First-principles data

hexagonal zirconium monoxide (10-11), thickness t = 5.2 Å | LDA (remark: doubtful: it includes the strain energy of another functional's geometry) | E_surf: 1.94 J m⁻²
ZrMoN2 (Pnma), (010) surface, 7.6 Å film | r2SCAN | E_surf: 2.41 J m⁻²
trigonal CoNiW2P4 (11-20) (P-3m1, #164), thickness t = 8.2 Å | PBEsol | E_surf: 2.44 J m⁻²
monoclinic Ti4Ta2C5 (110) (C2/m, #12), thickness t = 13.3 Å | r2SCAN | E_surf: 3.12 J m⁻²
monoclinic FeCo4Ni8 (001) (C2/m, #12), thickness t = 10.1 Å | PBEsol+SOC | E_surf: 3.09 J m⁻²
tetragonal RuCoNi (100) (I4mm, #107), thickness t = 10.2 Å | LDA (remark: doubtful: it includes the strain energy of another functional's geometry) | E_surf: 3.32 J m⁻²
orthorhombic zirconium monogermanide (010) (Cmcm, #63), thickness t = 10.1 Å | r2SCAN+SOC (remark: doubtful: it includes the strain energy of another functional's geometry) | E_surf: 1.47 J m⁻²
tetragonal TaCo2Al5 (100) (I4/mmm, #139), thickness t = 9.7 Å | EAM (force field) | E_surf: 1.22 J m⁻²
rhombohedral Fe5Pt (11-20) (R-3m, #166), thickness t = 7.7 Å | HSE06 (remark: not the ground state; doubtful: it includes the strain energy of another functional's geometry) | E_surf: 0.14 J m⁻²
Pd4Sn (Fdd2), (100) surface, 9.6 Å film | r2SCAN (remark: doubtful: the cells may differ in a second way, such as a distortion that only some of them made, so their differences needn't come from the stated change) | E_surf: 1.08 J m⁻²
tetragonal scandium monotelluride (110) (P4/nmm, #129), thickness t = 14.1 Å | PBEsol | E_surf: 0.48 J m⁻²
hexagonal LaC8 (10-11) (P6/mmm, #191), thickness t = 9.5 Å | r2SCAN | E_surf: 1.56 J m⁻²